- Ru2Pt2NiAl5 (P4mm), neutral Ru vacancy (next to 8 Al, 1 Pt and 5 Ru), 40-atom cell: DFT (r2SCAN) N(E) within ~0.4 eV of E_F 0.345 states/eV per atom
- monoclinic ZrCl4 (P2/c, monoclinic): PBE+D3(BJ) relative permittivity ε_r (electronic contribution, averaged over directions) 3.372